| compound | symmetry | theory | remark | result |
|---|---|---|---|---|
| Hf$_{3}$MnAl$_{3}$Ge$_{2}$ | P-62m | DFT-r2SCAN | - | principal component of the electric field gradient at the hafnium site -11.0 ×10²¹ V/m²; EFG asymmetry parameter η at the Hf site 0.42; magnitude of e²qQ/h at the Hf site 894 MHz; frequency of the uppermost Hf NQR line 188 MHz; principal component of the electric field gradient at the aluminum site -2.89 ×10²¹ V/m²; EFG asymmetry parameter η at the Al site 0.10 |
| Ca2Ir2B | Immm | DFT-r2SCAN | - | ε″ (interband, 3 eV) 14; ε″ (interband, 5 eV) 7.9 |
| CaLaCrMoO$_{6}$ | Pc | r2SCAN+U | - | band-gap shift per unit pressure -2.5 meV/GPa; theoretical bandgap volume deformation potential α$_{V}$ 0.47 eV; theoretical volume deformation potential of the minimum direct band gap 0.61 eV; fractional change in magnetic moment per fractional change in volume 0.33; bulk modulus −V(∂P/∂V) 186 GPa |
| TbMgNi | Cmcm | DFT-r2SCAN | - | spectral width of the indefinite-permittivity range 0.00 eV; mean interband ε″ (800–2500 nm) 35 |
| RuTa2O7F | Cmmm | DFT-r2SCAN | - | n(Ru 4d) per atom summed over filled states 5.5; Ru 4d-band center vs. VBM (occupied states) -4.51 eV; n(Ta 5d) per atom summed over filled states 2.2; Ta 5d-band center vs. VBM (occupied states) -4.70 eV; n(O 2p) per atom summed over filled states 4.8; O 2p-band center vs. VBM (occupied states) -3.33 eV |
| Ca$_{3}$MnI$_{8}$ | R-3m | r2SCAN+U+rVV10 shifted to the HSE06 gap | - | RI at 589 nm (polarization ⊥ c) 2.05; refractive index n$_{c}$ at 589 nm 2.02 |
| YRh$_{2}$ | Fd-3m | DFT-r2SCAN | - | real permittivity ε′ at 633 nm -13; imaginary part of the dielectric function at 633 nm 25 |
| Y$_{2}$Ga$_{2}$Si | C2/m | DFT-r2SCAN | metallic, and in good metals electrons carry most of the heat | bulk-to-shear modulus ratio 1.61; longitudinal acoustic velocity 5.27 km s⁻¹; shear-wave speed c$_{s}$ 3.07 km s⁻¹; mean sound speed 3.41 km s⁻¹; Debye temperature 366 K; minimum lattice thermal conductivity 0.83 W/mK |
| EuIn | P4/mmm | DFT-r2SCAN | - | (ρλ)_max (worst transport axis) 14.7 ×10⁻¹⁶ Ω m² |
| Rb$_{2}$NaGaBi$_{2}$ | Ibam | r2SCAN+rVV10 | - | ΔE(VB1–VB2) 0.07 eV |
| Zr$_{4}$NbNi$_{4}$P$_{4}$ | I4/m | DFT-r2SCAN | - | average Bader charge of Zr 1.48 e; average Bader charge of Nb 0.26 e; average Bader charge of Ni -0.14 e; average Bader charge of P -1.40 e |
| Ti$_{3}$PdPt$_{2}$ZnIn$_{2}$ | Amm2 | DFT-r2SCAN | - | elastic stiffness C11 168 GPa; elastic stiffness C12 109 GPa; elastic stiffness C13 112 GPa; elastic stiffness C22 256 GPa; elastic stiffness C23 122 GPa; elastic stiffness C33 253 GPa |